DFT-r2SCAN run on Cd₄SeO₃ [P4̄3m, No. 215] finished: highest zone-centre vibration of the computed cell = 418.2 cm⁻¹, energy of mixing from CdSe and CdO in the F-43m structure = 75.96 meV/atom